DFT results

Calculations on the (100) tetragonal CaMnSi surface (P4/nmm) (film 7.8 angstroms in thickness) with LDA yield a net magnetization of 0.61 μB/atom.
With PBEsol, we obtain for ErAs (Fm-3m) (remark: not the ground state) a net magnetization of 1.38 μB/atom.